Calculated properties

Cd3Se2S (#6)
functional: mBJ
hole mass (harmonic mean over directions): 0.510 m_e

Na2H4InO4Cl (P4/nmm)
functional: GGA-PBEsol
remark: doubtful
hole mass (harmonic mean over directions): 5.872 m_e

orthorhombic mercury(II) oxide, -2.4% uniaxial strain parallel to [010]
functional: r2SCAN+D3(BJ)
hole mass (harmonic mean over directions): 1.240 m_e
median energy of the optical transitions: 5.688 eV
energy relative to the unstrained cell: 1.786 meV/atom
uniaxial stress, positive in tension: -1.268 GPa

AgLiSc2Se4 (#46)
functional: GGA-PBEsol
hole mass (harmonic mean over directions): 0.498 m_e

ScNaSe2 (#156), with the lattice vectors of CuScSe2
functional: TASK
hole mass (harmonic mean over directions): 0.978 m_e

AlGa5P2As4 (#25)
functional: GGA-PBEsol
hole mass (harmonic mean over directions): 0.147 m_e
shear modulus (Hill average): 45.58 GPa
Young's modulus (Hill average): 113.7 GPa
Poisson's ratio (Hill average): 0.247
Vickers hardness (empirical estimate): 6.882 GPa

BiLa6SbS6 (#8)
functional: GGA-PBEsol
hole mass (harmonic mean over directions): 0.397 m_e

Zn4O3S (#121), uniaxially strained by +1.6% along [110], zero transverse strain
functional: GGA-PBEsol
hole mass (harmonic mean over directions): 0.347 m_e
energy relative to the unstrained cell: 1.837 meV/atom
uniaxial stress, positive in tension: 2.969 GPa

GeSiCSn (#24)
functional: GGA-PBEsol
hole mass (harmonic mean over directions): 0.211 m_e

C14H16Cl2N2O6 (#2), external pressure of 2 GPa
functional: rVV10
hole mass (harmonic mean over directions): 3.977 m_e

Li2ThBi2 (P-3m1)
functional: r2SCAN meta-GGA
hole mass (harmonic mean over directions): 0.292 m_e

B8 barium oxide, external pressure of 12 GPa
functional: r2SCAN meta-GGA
remark: doubtful: two programs disagree under PBEsol
hole mass (harmonic mean over directions): 1.044 m_e

carbon diselenide (CSe2) (#60)
functional: r2SCAN+D3(BJ)
remark: doubtful
hole mass (harmonic mean over directions): 0.800 m_e

C12H16CdN2O8 (#12)
functional: rVV10
remark: doubtful
hole mass (harmonic mean over directions): 7.297 m_e

ordered Cd0.75Hg0.25S0.5Te0.5 (#25)
functional: r2SCAN meta-GGA
hole mass (harmonic mean over directions): 0.183 m_e
shear modulus (Hill average): 14.32 GPa
Young's modulus (Hill average): 39.16 GPa
Poisson's ratio (Hill average): 0.367
longitudinal speed of sound in a polycrystal: 3.397 km/s

scheelite-type PWO, +1% uniaxial strain parallel to [001]
functional: GGA-PBEsol
hole mass (harmonic mean over directions): 1.423 m_e
energy relative to the unstrained cell: 0.213 meV/atom
uniaxial stress, positive in tension: 0.641 GPa

ZrLaNO2 (#74)
functional: r2SCAN meta-GGA
remark: doubtful
hole mass (harmonic mean over directions): 0.524 m_e

C2H8Cl2N4S2Zn (#2)
functional: mBJ
remark: doubtful
hole mass (harmonic mean over directions): 5.259 m_e

SrHOF (#186), strained +1.5% in shear between [1-100] and [11-20]
functional: WC
remark: doubtful
hole mass (harmonic mean over directions): 4.881 m_e

KSbBr4 (#12)
functional: rev-vdW-DF2
hole mass (harmonic mean over directions): 0.912 m_e
shear modulus (Hill average): 7.10 GPa
Young's modulus (Hill average): 18.10 GPa
Poisson's ratio (Hill average): 0.274

ordered InP0.5As0.5 (#6)
functional: r2SCAN meta-GGA
hole mass (harmonic mean over directions): 0.100 m_e

AgNa2RbO2 (#139)
functional: r2SCAN meta-GGA
remark: doubtful
hole mass (harmonic mean over directions): 1.937 m_e

ordered MoSSe0.5Te0.5 (#156), -3% (0001) biaxial strain
functional: r2SCAN+rVV10
hole mass (harmonic mean over directions): 1.499 m_e
energy relative to the unstrained cell: 29.00 meV/atom
mean in-plane stress, positive in tension: -7.845 GPa

ordered In0.2Ga0.2Al0.6Sb (#8), -0.8% (001) biaxial strain
functional: r2SCAN+rVV10
hole mass (harmonic mean over directions): 0.159 m_e